First-principles data

harmonic transition-state theory on r2SCAN+rVV10//rev-vdW-DF2 predicts that CH3CH2C(O)CCHCHC* → CH3CH2CO* + CCHCHC* on Co(0001) (remark: the same calculation in rev-vdW-DF2 missed its lab check on barriers; its magnetic state may differ from rev-vdW-DF2's) has a log10 of the forward rate coefficient in s⁻¹ at 200 °C of 4.5, a log10 of the forward rate coefficient in s⁻¹ at 300 °C of 6.0, a log10 of the forward rate coefficient in s⁻¹ at 400 °C of 7.1 and a log10 of the reverse rate coefficient in s⁻¹ per surface site at 300 °C, for unit coverages of the reacting species of 10.4.
harmonic transition-state theory on rev-vdW-DF2 predicts that the reaction Mo(NH2)F2* + H* → Mo(NH2)F* + HF* on Mo/N-terminated β-Mo2N(001) (remark: this method missed its lab check on barriers) has a lg(k$_{f}$/s⁻¹) at 200 °C, site-normalised, unit coverages of -3.8, a lg(k$_{f}$/s⁻¹) at 300 °C, site-normalised, unit coverages of -0.8, a lg(k$_{f}$/s⁻¹) at 400 °C, site-normalised, unit coverages of 1.3 and a log10 of the reverse rate coefficient in s⁻¹ per surface site at 300 °C, for unit coverages of the reacting species of 12.2.
harmonic transition-state theory on r2SCAN+rVV10//rev-vdW-DF2 predicts that the reaction Rh(EtCp)(chd)* + O* → Rh(cyclo[CH2CHCHCHCHCH])(EtCp)* + OH* on Rh(111) (chd: 1,3-cyclohexadiene) (remark: the same calculation in rev-vdW-DF2 missed its lab check on barriers; the slab's lower magnetic state isn't used) has a lg(k$_{f}$/s⁻¹) at 200 °C, site-normalised, unit coverages of 1.5, a lg(k$_{f}$/s⁻¹) at 300 °C, site-normalised, unit coverages of 3.4, a lg(k$_{f}$/s⁻¹) at 400 °C, site-normalised, unit coverages of 4.9 and a log10 of the reverse rate coefficient in s⁻¹ per surface site at 300 °C, for unit coverages of the reacting species of -16.8.
harmonic transition-state theory on RPBE//rev-vdW-DF2 predicts that the elementary step SiH$_{3}$Cl* → SiH$_{2}$Cl* + H* on the Si-terminated (210) surface of TiSi (cell with b < c < a) has a log10 of the forward rate coefficient in s⁻¹ at 200 °C of 12.4, a log10 of the forward rate coefficient in s⁻¹ at 300 °C of 12.6, a log10 of the forward rate coefficient in s⁻¹ at 400 °C of 12.8, a log10 of the reverse rate coefficient in s⁻¹ per surface site at 300 °C, for unit coverages of the reacting species of 12.3 and a log10 γ at 300 °C, γ = reaction probability per gas-surface collision of -0.4.
harmonic transition-state theory on rev-vdW-DF2 predicts that the reaction MoF6* → MoF5* + F* on Mo(110) precovered with 5.3 NH per nm² (1.12 nm² cell) (remark: this method missed its lab check on clean surfaces' barriers; the layer rearranges into a higher form than its reference, and a lower one may exist; DFT didn't follow the whole path; the saddle is mainly another motion than the bond's breaking; may be too fast, as any rise to the separated fragments isn't counted) has a log10 of the forward rate coefficient in s⁻¹ at 200 °C of 11.8, a log10 of the forward rate coefficient in s⁻¹ at 300 °C of 11.9 and a log10 of the forward rate coefficient in s⁻¹ at 400 °C of 11.9.
harmonic transition-state theory on r2SCAN+rVV10//rev-vdW-DF2 gives the reaction CH2NH* → CH2* + NH* on Mo/Si-terminated tetragonal MoSi2(110) (remark: the same calculation in rev-vdW-DF2 missed its lab check on barriers) a log10 of the forward rate coefficient in s⁻¹ at 200 °C of -2.4, a log10 of the forward rate coefficient in s⁻¹ at 300 °C of 0.4, a log10 of the forward rate coefficient in s⁻¹ at 400 °C of 2.5, a log10 of the reverse rate coefficient in s⁻¹ per surface site at 300 °C, for unit coverages of the reacting species of -6.7 and a log10 γ at 300 °C, γ = reaction probability per gas-surface collision of 0.0.
harmonic transition-state theory on r2SCAN+rVV10//rev-vdW-DF2 predicts that the reaction Al(CH3CH(CH2)CH3)2(CH2CHCH2)* → Al(CH3CH(CH2)CH3)(CH2CHCH2)* + CH3CH(CH2)CH3* on Al/Rh-terminated RhAl(110) (remark: the same calculation in rev-vdW-DF2 missed its lab check on barriers; a bond is so stretched that an adsorbate may be little more than its pieces; no saddle was found on the path) has a log10 of the forward rate coefficient in s⁻¹ at 200 °C of 11.2, a log10 of the forward rate coefficient in s⁻¹ at 300 °C of 11.6 and a log10 of the forward rate coefficient in s⁻¹ at 400 °C of 11.9.
harmonic transition-state theory on r2SCAN+rVV10//rev-vdW-DF2 predicts that W(OH)F$_{4}$* dissociation to WOF$_{4}$* + H* at the (110) surface of tungsten (remark: the same calculation in rev-vdW-DF2 missed its lab check on barriers) has a log10 of the forward rate coefficient in s⁻¹ at 200 °C of 6.6, a log10 of the forward rate coefficient in s⁻¹ at 300 °C of 7.7, a log10 of the forward rate coefficient in s⁻¹ at 400 °C of 8.4 and a log10 of the reverse rate coefficient in s⁻¹ per surface site at 300 °C, for unit coverages of the reacting species of -0.3.